* monoclinic In$_2$GaAl$_2$BAs$_6$ in #8: r2SCAN volume 22.8 Å³/atom
* rhombohedral BaPdAg$_2$Ga$_4$ in #166, (10$\bar{1}$0) surface plane, 5.1 Å film: LDA (remark: doubtful) density of states within about 0.2 eV of the Fermi level 0.443 states/eV per atom
* monoclinic Nb$_2$VSe$_4$ in #12, (010) surface plane, 8.6 Å film: LDA (remark: not the ground state) work function 4.57 eV
* trigonal ThPtAl in #157, neutral $\mathrm{v_{Pt}}$ defect (9-fold site), 54-atom cell, from the pure elements: MS-PBEl (remark: doubtful: it includes the strain energy of another functional's geometry) formation energy 3.53 eV
* monoclinic Pb$_4$Sn$_3$S$_7$ in #8, neutral $\mathrm{Sn_{Pb}}$ defect (site 3 of 4), 42-atom cell, from the pure elements: revTPSS (remark: doubtful: it includes the strain energy of another functional's geometry) formation energy 0.23 eV
* monoclinic La$_4$BiAsSe$_2$ in #10, neutral $\mathrm{v_{Se}}$ defect (site 1 of 2), 32-atom cell: r2SCAN mean outward shift of the defect site's first shell of neighbours 0.062 Å, largest shift of a host atom 0.083 Å
* monoclinic IrPt$_3$Ge$_4$ in #6: mBEEF density of states within about 0.4 eV of the Fermi level 0.266 states/eV per atom
* rhombohedral BaSr$_2$Si$_3$O$_9$ in #160: SevenNet-l3i5+D3(BJ) (machine-learned potential) bulk modulus 134 GPa
* LaNiO6At in P312, Zr substituting for La, 1 in 6: LDA (remark: doubtful: it includes the strain energy of another functional's geometry) substitution energy 0.04 eV
* orthorhombic LaNi$_2$In in #51, $\mathrm{Cd_{In}}$ defect, 1 in 8: r2SCAN density of states within about 0.4 eV of the Fermi level 0.654 states/eV per atom
* orthorhombic Hg$_5$S$_2$Te$_3$ in #22, $\mathrm{I_{Te}}$ defect (site 1 of 2), 1 in 9: PBEsol substitution energy -0.06 eV
* Zn3Pd2Ce in P6/mmm, Ga-on-Zn substitution, 1 in 18: LDA density of states within about 0.4 eV of the Fermi level 1.930 states/eV per atom, spin polarisation near the Fermi level 35.78 %, net spin moment of the cell 3.76 μB, largest spin moment on one atom 0.526 μB
* orthorhombic perovskite BaTiO$_3$: TM calculated widest gap near the Fermi level 2.381 eV, calculated gap between filled and empty levels 2.381 eV; vs experimental value: BaTiO3 (perovskite, P4mm): band gap = 3.3 eV (approximate)
* tetragonal Ga$_2$Te$_3$ in #109, $\mathrm{Sb_{Te}}$ defect (2-fold site), 1 in 18: r2SCAN net spin moment of the cell 1 μB, largest spin moment on one atom 0.372 μB
* monoclinic La$_4$IrPdTe$_2$ in #10: r2SCAN lattice constant a 7.466 Å, lattice constant b 4.318 Å, lattice constant c 8.069 Å
* tetragonal ScHfRhZn in #99, (110) surface plane, 9.1 Å film: PBEsol calculated band gap 0.00 eV
* In2Se in P63/mmc, (0001) surface, 16.9 Å film: PBEsol work function 3.59 eV
* RhNiSi4 in C2/m: PBEsol volume 14.1 Å³/atom
* marrite (AgPbAsS$_3$), (001) surface plane, 7.2 Å film: HSE12 electron affinity 3.27 eV
* orthorhombic HfNiGe$_2$ in #31, (100) surface plane, 5.8 Å film: LDA (remark: doubtful: it includes the strain energy of another functional's geometry) surface energy 1.63 J/m2
* rhombohedral Eu$_2$PBr in #166: TM density of states within about 0.2 eV of the Fermi level 2.542 states/eV per atom, mean Fermi velocity 0.477 10⁵ m/s, spin polarisation near the Fermi level 95.58 %, largest spin moment on one atom 6.470 μB
* monoclinic Nb$_3$Ni$_5$Sb$_5$ in #5, neutral $\mathrm{Nb_{i}}$ defect, 26-atom cell, from the pure elements: r2SCAN formation energy 1.10 eV
* trigonal Ca$_3$N$_2$ in #164, (11$\bar{2}$0) surface plane, 9.6 Å film: PBEsol electron affinity 2.22 eV
* trigonal Au$_2$AgInSb in #156, (11$\bar{2}$0) surface plane, 8.6 Å film: HSE06 (remark: doubtful: it includes the strain energy of another functional's geometry) surface energy 0.41 J/m2
* hexagonal AgCuO$_2$ in #194, neutral $\mathrm{H_{i}}$ defect, 32-atom cell: PBEsol density of states within about 0.4 eV of the Fermi level 0.558 states/eV per atom, spin polarisation near the Fermi level 5.58 %, net spin moment of the cell 9.948 μB, largest spin moment on one atom 0.719 μB
* tetragonal Ti$_4$CSb$_2$ in #139, (001) surface plane, 14.0 Å film: HSE06 work function 3.75 eV
* monoclinic ZnInGaSe$_2$Te$_2$ in #5: PET-OMat-S (machine-learned potential) volume 30.4 Å³/atom
* trigonal Sn$_3$SiO$_8$ in #156: EV93 hole mass (harmonic mean over directions) 3.187 m_e
* FeAsSe in P21/c, (110) surface, 11.8 Å film: r2SCAN (remark: doubtful) largest spin moment on one atom 2.759 μB
* tetragonal V$_2$W in #139, neutral $\mathrm{Va_{V}}$ defect, 27-atom cell: r2SCAN+D3(BJ)-ATM density of states within about 0.4 eV of the Fermi level 1.183 states/eV per atom
* cubic MgRuIrGe in #216, (110) surface plane, 8.5 Å film: MS1 (remark: doubtful: it includes the strain energy of another functional's geometry) surface energy 1.93 J/m2
* orthorhombic In$_5$P$_2$AsSb$_2$ in #22, $\mathrm{Fe_{In}}$ defect (next to 4 Sb), 1 in 15: PBEsol (remark: doubtful: the moment doesn't fit the electron count, so bands are partly filled on this k-mesh) net spin moment of the cell 3.741 μB, largest spin moment on one atom 2.816 μB